First-principles data

1. Ti2VCN2 (I4/mmm), neutral point defect Vac_V, vs. pure elements, 30 atoms/cell: r2SCAN+rVV10 E_f 3.7 eV
2. AgAl5 (P3m1), neutral point defect B_i, Al-rich case, periodic cell with 48 atoms: r2SCAN+SOC (remark: doubtful: it includes the strain energy of another functional's geometry) E_f 1.1 eV
3. Ni2AuZn (P4/mmm), neutral point defect V_Ni, vs. pure elements, 32 atoms/cell: DFT-r2SCAN (remark: doubtful) E_f 0.7 eV
4. MgZnGa2Al2O8 (Imm2), neutral O vacancy (next to 2 Al, 1 Ga and 1 Mg), 28-atom cell, from the pure elements: WC (remark: doubtful: it includes the strain energy of another functional's geometry) E_f 6.0 eV
5. FeCo2PtN (P4/mmm), neutral point defect H_i, vs. pure elements, 30 atoms/cell: DFT-r2SCAN E_f 0.4 eV
6. ScNbPd14 (P4/mmm), neutral point defect V_Pd (site 1 of 5), vs. pure elements, 32 atoms/cell: OFR2 (remark: doubtful: it includes the strain energy of another functional's geometry) E_f 1.5 eV
7. FeAg2CuO4 (P2/m), neutral O interstitial, 32-atom cell, from the pure elements: DFT-PBEsol E_f 2.1 eV
8. Sc3In2AlN6 (P2/m), neutral point defect V_In, vs. pure elements, 24 atoms/cell: PET-OMat-S (machine-learned potential) E_f 3.7 eV
9. Mn2CoSi (I4/mmm), neutral point defect V_Co, vs. pure elements, 32 atoms/cell: DFT-r2SCAN (remark: doubtful: the cell may not be fully relaxed) E_f 0.9 eV
10. RuNiCu2Al4 (Amm2), neutral point defect V_Ru, vs. pure elements, 32 atoms/cell: r2SCAN+rVV10 E_f 1.7 eV
11. NiCu5Al2 (P4/mmm), neutral point defect Al_Cu (next to 4 Al, 6 Cu and 2 Ni), vs. pure elements, 32 atoms/cell: WC (remark: doubtful: it includes the strain energy of another functional's geometry) E_f -0.5 eV
12. YScSe2 (P-3m1), neutral point defect Sc_Se, vs. pure elements, 36 atoms/cell: DFT-HSE06 (remark: doubtful: it includes the strain energy of another functional's geometry) E_f 7.5 eV
13. Mg3Pd2Ag3 (P-62m), neutral point defect V_Ag, vs. pure elements, 24 atoms/cell: DFT-HSE06 (remark: doubtful: it includes the strain energy of another functional's geometry) E_f 0.9 eV
14. Nb4MoCN4 (P3m1), neutral point defect V_Nb (site 1 of 4), vs. pure elements, 40 atoms/cell: DFT-PBEsol E_f 4.3 eV
15. TaMo3S7Te (P3m1), neutral Ta interstitial, 36-atom cell, from the pure elements: r2SCAN+SOC (remark: doubtful: it includes the strain energy of another functional's geometry) E_f 1.8 eV
16. Ba2Cu2SSe2 (C2/m), neutral Se vacancy, 28-atom cell, from the pure elements: DFT-r2SCAN E_f 3.8 eV
17. IrNiGe2Si2 (R-3m), neutral point defect V_Ni, vs. pure elements, 24 atoms/cell: DFT-r2SCAN E_f 1.9 eV
18. CsRbCa2Bi2 (P4mm), neutral point defect V_Ca, vs. pure elements, 24 atoms/cell: DFT-PBEsol E_f 3.4 eV
19. Mg2Cd5ZnS8 (Cm), neutral S vacancy (site 6 of 8), 32-atom cell, from the pure elements: r2SCAN+SOC (remark: doubtful: it includes the strain energy of another functional's geometry) E_f 3.6 eV
20. Cd3SeTe2 (Cm), neutral point defect V_Cd (site 4 of 6), vs. pure elements, 36 atoms/cell: DFT-r2SCAN (remark: doubtful) E_f 3.1 eV
21. In2Ga3PAs4 (Cm), neutral point defect V_In, vs. pure elements, 30 atoms/cell: DFT-HSE06 (remark: doubtful: it includes the strain energy of another functional's geometry) E_f 4.3 eV
22. Zr2PtGe2 (P4/mbm), neutral point defect V_Zr, vs. pure elements, 30 atoms/cell: DFT-HSE06 (remark: doubtful: it includes the strain energy of another functional's geometry) E_f 2.1 eV
23. Al5P2Sb3 (I-4m2), neutral point defect V_Al (site 2 of 3), vs. pure elements, 50 atoms/cell: PET-OMat-S (machine-learned potential) E_f 2.0 eV
24. IrPt7 (Fm-3m), neutral point defect H_i, Ir-rich case, periodic cell with 32 atoms: rMS-RPBEl (remark: doubtful: it includes the strain energy of another functional's geometry) E_f 0.8 eV
25. MgZr3 (Pmmn), neutral point defect V_Mg, Mg-rich case, periodic cell with 32 atoms: SCAN (remark: doubtful: it includes the strain energy of another functional's geometry) E_f 2.7 eV
26. BiGaO3 (Pmc21), neutral point defect V_O (site 3 of 3), vs. pure elements, 30 atoms/cell: DFT-PBEsol E_f 3.9 eV
27. TiSi4C5 (I-4), neutral point defect Si_C (next to 3 Si and 1 Ti), vs. pure elements, 40 atoms/cell: DFT-r2SCAN E_f 3.6 eV
28. Mg3YCu8 (Cm), neutral point defect V_Cu (site 4 of 4), vs. pure elements, 36 atoms/cell: DFT-HSE06 (remark: doubtful: it includes the strain energy of another functional's geometry) E_f 1.1 eV
29. HfGaS (P4/nmm), neutral Hf vacancy, 24-atom cell, from the pure elements: BEEF-vdW (remark: doubtful: it includes the strain energy of another functional's geometry) E_f 3.3 eV
30. InAlAsSb (Cm), neutral point defect V_Sb (site 4 of 4), vs. pure elements, 32 atoms/cell: DFT-r2SCAN E_f 2.5 eV
31. In3PAsSb (P-4m2), neutral point defect P_As, vs. pure elements, 24 atoms/cell: r2SCAN+rVV10 E_f 0.1 eV
32. Fr2AgInCl6 (Fm-3m), neutral point defect V_Cl, vs. pure elements, 40 atoms/cell: N12 (remark: doubtful) E_f 2.2 eV